Computed values

According to transition-state theory on rev-vdW-DF2//r²SCAN+rVV10, the reaction Hf(NMe2)4 → Hf(NMe2)3* + NMe2* (Hf(NMe2)4 = tetrakis(dimethylamido)hafnium) at a full inhibitor layer of pyrrole (bound by pyrrole → C4H4N* + ½ H2; 4.7 per nm²) on bare W(110) surface (10 Pa gas pressure, 1.48 nm² cell) (remark: not checked against measurements; from a constrained structure, not a true saddle; the final products' energy is unknown; with estimated vibrations) has a log10 of the net rate per site in s⁻¹ at 150 °C, for this reaction in the absence of competing ones of -55.1, a log10 of the net rate per site in s⁻¹ at 250 °C, for this reaction in the absence of competing ones of -45.9 and a log10 of the net rate per site in s⁻¹ at 350 °C, for this reaction in the absence of competing ones of -39.7.

At the HSE06 on r²SCAN geometries level, an O atom (bonded to 2 In and 1 Zn; 3.05 Å from the defect) at an O vacancy (charge +2; the missing O was bonded to 1 Ga and 3 Zn; nearest metals Zn at 2.2 Å, Zn at 2.4 Å, Ga at 2.7 Å, Zn at 2.9 Å and In at 3.5 Å) in amorphous In-Ga-Zn oxide (In:Ga:Zn = 1:2:1) (remark: such values missed their lab check; a learned potential made the glass) shows a C_Q(¹⁷O) of 5.89 MHz.

At the LAK on r²SCAN geometries level, a Ga atom (bonded to 4 O; 2.79 Å from the defect) at interstitial H (charge -1; as a hydroxyl; nearest metals Zn at 2.4 Å, Zn at 2.5 Å, Zn at 2.6 Å, In at 2.6 Å and Ga at 2.8 Å) in glassy InGaZnO4 (remark: such values missed their lab check; a learned potential made the glass; it may ionize in a larger cell; metals trap two of the electrons, and in HSE06 such forms are almost never as stable as charge +1) shows a ⁷¹Ga quadrupole coupling C_Q (eQV_zz/h) of 14.3 MHz.

According to r2SCAN, the fcc Cu/fcc Ir (001) interface (listed from the bottom up, coherent, strained by up to 3.8%, close-packed rows parallel) (remark: an idealized interface) has an areal Bader charge density of the bottom Cu of 2.2 e/nm² and a Bader charge per area on the upper Ir (positive = electron loss) of -2.2 e/nm².

At the HSE06 level, polar orthorhombic Hf0.5Zr0.5O2 (space group Pca2_1) with 6.25% of the cations replaced by Ca and 6.25% by W (cell and ions relaxed to zero stress, single Hf14Zr14Ca2W2O64 SQS cell, single-domain state, 1 along the long axis, 3 along P measured from the fluorite phase) (remark: not checked against measurements) shows an elastic constant C44 of 86 GPa, an elastic constant C55 of 74 GPa and an elastic constant C66 of 113 GPa.

At the ωB97X-D3(BJ) level, gaseous Cu(nacnac)(PH3) (name: (N,N'-dimethyl-2,4-pentanediiminato)(phosphine)copper) shows a Hirshfeld charge on Cu of 0.31 e, a Hirshfeld charge on the N,N'-dimethyl-2,4-pentanediiminato ligand of -0.38 e and a net charge on coordinated phosphine from Hirshfeld population analysis of 0.07 e.

According to ωB97M-V//r²SCAN+rVV10, HfCp(NMe2)3 adsorbed on hydroxylated monoclinic ZrO2(-111), with 4.5 bridging OH per nm² (coverage 0.75 per nm², reacted: HfC11H24N3 (with H from the surface, on O)) (remark: not checked against measurements; other products may be lower) has a reactive adsorption energy from the gas (negative if exothermic) of -2.03 eV.

According to ωB97M-V//PBE0-D3(BJ), the gas-phase reaction YMe3 → YMe2 + Me (remark: not checked against measurements) has a BDE_298 of 280.5 kJ mol⁻¹, a free energy change ΔG for the reaction at 298 K, 1 bar of 239 kJ mol⁻¹, a free energy change ΔG for the reaction at 500 K, 1 bar of 209 kJ mol⁻¹ and a free energy change ΔG for the reaction at 700 K, 1 bar of 180 kJ mol⁻¹.

According to DD-r²SCAN, a Si atom occupying an Al lattice site next to an O atom occupying a N lattice site in AlN (aluminium nitride) (charge-state-specific ground-state geometry) (remark: not checked against measurements) has a V_rel (q = 0) of 2.3 Å³, a strain derivative of the formation energy in charge state 0 under tensile biaxial strain in the (001) plane of -51 meV/%, a strain sensitivity of the defect formation energy under [100] uniaxial tensile stress, signed minimum over orientations (q = 0) of -50 meV/% and a strain derivative of the defect formation energy for uniaxial stress along [100] (tensile strain positive), charge state 0, maximum over defect orientations of 46 meV/%.

At the ωB97M-V//ωB97X-D3(BJ) level, gaseous Rh(allyl)(CO) (name: (allyl)(carbonyl)rhodium) shows a weight of C-centered 2p orbitals in the relaxed anion's excess-electron orbital of 37 %, a weight of Rh-centered 5s orbitals in the relaxed anion's excess-electron orbital of 26 %, a weight of Rh-centered 4d orbitals in the relaxed anion's excess-electron orbital of 25 %, a weight of O-centered 2p orbitals in the relaxed anion's excess-electron orbital of 4 %, a share of the attached electron's orbital in the relaxed anion not accounted for by the isolated atoms' occupied shells of 6 % and an RMS radius of the excess-electron orbital in the relaxed anion of 2.1 angstrom.

According to r²SCAN+rVV10, the etch step (*Si)2(*SiCl)Si• + NF3(g) → (*Si)2(*SiCl)SiF + NF2(g) (the dangling bond taking F from NF3) on Si(100)-(2×1):Cl with one Cl per dimer atom (1.18 nm² supercell) (remark: not checked against measurements) has an energy of adsorption before reaction (negative = favourable) of -0.19 eV, an overall reaction energy (isolated reactants to isolated products) of -3.19 eV, a reaction energy before product desorption (relative to isolated reactants) of -3.34 eV and a desorption energy of the gas-phase product of 0.15 eV.

At the r²SCAN-D4/SMD//B3LYP-D4 level, silicon-germanium bond oxidation by an aqueous etchant of H2O2 plus HF in the SiH2(GeH3)-GeH3 cluster used to model SiGe (3 extra waters included explicitly, relative to the preassociated etchant at 1 M, single-step oxidation path) (remark: this method missed its lab check; ωB97M-V's barriers for Ge and SiGe are far above those from measured etch rates) shows an effective activation Gibbs energy at 25 °C (maximum rise above the lowest preceding minimum, reactants included) of 81.1 kJ mol⁻¹ and a log10 of the Eyring rate constant per bond (s⁻¹) at 25 °C and 1 M preassociated etchant of -1.4.

According to r²SCAN on r²SCAN+rVV10 geometries, Sr on the Hf sublattice at the 180° domain boundary on (100) in polar orthorhombic Hf0.5Zr0.5O2 (Pca2_1, No. 29) (with the tetragonal pattern reversed and the polar layers in register, cations ordered in planes that alternate along c, charge -2, defect at (0, 0, 0) of the non-polar parent's cell, one defect per 51 Å² of wall) (remark: not checked against measurements; uncorrected for its images' field, which can attract the wall) has an E_bind (defect–wall, positive when attractive) of 0.271 eV and an absolute energy difference between the two domains of 0.008 eV.

At the HSE06+rVV10 on r²SCAN+rVV10 geometries level, one manganese atom on a free-standing, defect-free hexagonal BN monolayer (adsorbed state, 72-atom supercell of the sheet) shows an absolute HOMO level on the vacuum scale, atom side of -4.64 eV and a LUMO energy referenced to vacuum at the atom-bearing face of -1.48 eV.

At the rev-vdW-DF2 level, cyclo[CCHCHCHCH]_ad → CHCHCHCCH_ad on the (10-11) surface of Ru shows a r‡(C–C), breaking bond of 1.89 angstrom, a magnitude of the imaginary frequency at the transition state in the rigid-slab approximation of 448 cm⁻¹, a net Bader charge on the adsorbate in the activated complex of -0.81 e and a zero-point vibrational energy correction to the forward reaction barrier of -0.05 eV.

At the ωB97X-D3(BJ) level, gaseous BMe2(iPr)⁺ (doublet, cation of: isopropyldimethylborane) shows a shortest B–C bond length (central atom to ligand) of 1.527 angstrom, a max. central atom-ligand distance d(B-C) of 1.892 angstrom, a smallest ∠(C–B–C) of 108 degrees and a largest C–B–C bond angle of 138 degrees.

At the LAK on r²SCAN geometries level, an O atom (bonded to 2 Ga and 1 Zn; 3.32 Å from the defect) at an O vacancy holding two H (charge +2; as one H on metal and a hydroxyl; the missing O was bonded to 1 Ga and 3 Zn; nearest metals Ga at 1.7 Å, Zn at 2.0 Å, Zn at 2.1 Å, Zn at 2.4 Å and Ga at 3.3 Å) in a-In–Ga–Zn–O with cation ratio In:Ga:Zn = 1:3:6 (remark: such values missed their lab check; a learned potential made the glass; includes a lasting rearrangement of the glass) shows a C_Q(¹⁷O) of 5.20 MHz.

At the HISS level, silicon substituted for carbon near the interface of SiO2 with the (11-20) face of 4H-SiC (0.3 Å into the 4H-SiC from interface 2, at a site bonded to 1 O + 3 Si) (remark: one site in one model; shallow levels aren't counted; includes a wider rearrangement of the stack; its depth differs with its charge) shows a q(EF = E_VBM), 4H-SiC of 2 e and a lowest-formation-energy charge state at the 4H-SiC conduction band minimum of 0.00 e.

According to r2SCAN, InP (indium monophosphide) (F-43m) (sheared along [1-10] on (110), cell otherwise free to relax) has an initial shear modulus of 22.3 GPa.

According to rev-vdW-DF2 with HSE06 band edges, a Mg atom occupying a Mo lattice site in 3R-molybdenum(IV) sulfide (Δμi = 0 for all elements, relative to the elemental phases) (remark: a lower state may be missing; not checked against measurements) has a ΔHf (EF = E_VBM + Eg/2) of 3.09 eV and a preferred defect charge q with the electron chemical potential at mid-gap of -1 e.

At the rev-vdW-DF2 on r²SCAN+rVV10 geometries level, single Cs atom on suspended h-BN monolayer with a tetravacancy centred on one N whose 6 edge atoms are substituted by O (remark: not checked against measurements) shows a penetration barrier through the sheet from the landing site of 1.68 eV.

At the HSE06 level, Sn-substituted Pca2₁ Hf0.5Zr0.5O2, 12.5% of cation sites (0 GPa, Hf14Zr14Sn4O64 quasirandom supercell, single configuration) (remark: not checked against measurements) shows a unit-cell dimension a of 5.296 angstrom, a cell parameter b of 5.035 angstrom and a lattice parameter c of 5.082 angstrom.

At the PBEsol on rescaled r²SCAN geometries level, a free-standing (001) nanofilm (thickness 1.19 nm) of PtSi (platinum monosilicide) (Pnma) (atomic layers: 16, termination: Si on Pt (both faces), unrelaxed first interlayer spacing: 0.66 Å, temperature: 300 K, current direction: [100]) (remark: not checked against measurements) shows a ballistic electrical conductance per unit width with a rigid -0.2 eV shift of the Fermi level of 4.99 G₀/nm, a ballistic electrical conductance per unit width with a rigid -0.1 eV shift of the Fermi level of 4.48 G₀/nm, a ballistic electrical conductance per unit width with a rigid +0.1 eV shift of the Fermi level of 4.39 G₀/nm and a ballistic electrical conductance per unit width with a rigid +0.2 eV shift of the Fermi level of 5.83 G₀/nm.

At the PBEsol level, zinc blende Al0.83Sc0.17N with La on 16.7% of the cation sites (stress-free, one quasi-random Al32Sc8La8N48 cell) (remark: the same calculation in HSE06 missed its lab check) shows a calculated E_gap (counting any defect levels) of 2.00 eV.

According to HSE06 on r²SCAN geometries, an In atom (with a share of the trapped electrons; neighbours O at 2.17, 2.20, 2.23, 2.27 and 2.57 Å; nearest metal Ga at 2.82 Å; 1.77 Å from the defect) at an O vacancy (charge 0; the missing O was bonded to 1 In, 1 Ga and 1 Zn; nearest metals Ga at 1.4 Å, In at 1.8 Å, Zn at 2.5 Å, In at 3.5 Å and In at 3.5 Å) in a-In–Ga–Zn–O with cation ratio In:Ga:Zn = 1:1:4 (remark: such values missed their lab check, which had only other elements; a learned potential made the glass) has a ¹¹⁵In C_Q of -115 MHz and an electric field gradient asymmetry parameter of 0.79.

At the a collision-limit estimate on CCSD(T)//PBE0-D3(BJ) with Lindemann falloff level, the gas-phase reaction CH3C(NH)NH2 → NH2CNH + CH3 (remark: not checked against measurements) shows a log10 of an upper bound on the rate constant in s⁻¹ at 300 °C, in 100 Pa of N2 of -15.5.

At the r²SCAN-D4//ωB97X-D3(BJ) level, an intermediate of the gas-phase oxidative addition IrCl3 + H2 → IrH2Cl3 (triplet, with both the old and the new bonds) (remark: not checked against measurements; strong spin-orbit coupling is left out) shows an enthalpy change from the free reactants at 298 K of -76.5 kJ mol⁻¹.

At the B2GP-PLYP-D3(BJ)//ωB97X-D3(BJ) level, gaseous Ga(iPr)3 (name: triisopropylgallium) shows a vertical IP of 8.23 eV.

At the r²SCAN with spin–orbit coupling + Boltzmann transport with a constant mean free path level, Ca4Ni4Ge3 (Cmcm) (r2SCAN structure, axes a < b < c) (remark: the same calculation in r2SCAN missed its lab check; so anisotropic that a polycrystal's value can lie far from the mean) shows a 295 K ordinary Hall coeff. (low field, B along a, − for electrons, + for holes) of -26.7 ×10⁻¹⁰ m³/C, an ordinary low-field Hall coefficient RH for B ∥ b at 295 K (negative for electrons) of 0.918 ×10⁻¹⁰ m³/C, a normal Hall coefficient at 295 K in a weak magnetic field parallel to c (negative for n-type conduction) of 7.42 ×10⁻¹⁰ m³/C and an ordinary Hall effect (OHE) coefficient averaged over orientations at 295 K (weak field, negative for electrons) of -6.11 ×10⁻¹⁰ m³/C.

According to r²SCAN+rVV10//rev-vdW-DF2, the reaction Ir(Cp)* → Ir* + (Cp)* on Si-terminated IrSi(011) (axes b < a < c) (remark: this method puts whole depositions too far uphill) has a reaction energy at infinite separation of the adsorbed species of 1.62 eV.

According to ωB97X-D3(BJ), gaseous Ti(OEt)4⁺ (doublet, cation of: tetraethoxotitanium) has a shortest Ti–O bond length (central atom to ligand) of 1.737 angstrom, a max. central atom-ligand distance d(Ti-O) of 2.067 angstrom, a smallest ∠(O–Ti–O) of 105 degrees and a largest O–Ti–O bond angle of 112 degrees.

According to r²SCAN on r²SCAN+rVV10 geometries, a C atom (in a molecule with no bond to the surface; bonded to 3 H and Si; one of 3 alike) of intact adsorbed SiMe3(NMe2) on hydroxylated α-cristobalite SiO2(101) (single silanols, 4.9 OH/nm²) (θ = 0.61 nm⁻²) has a Bader effective charge of carbon in the ground state of -0.78 e, a Bader charge of C with the core hole (hole charge included) of -1.42 e, an adsorbate Bader electron gain in the core-hole state (overstates charge transfer) of 0.04 and a range of initial-state C 1s core-level shifts among like atoms (max − min) of 0.16 eV.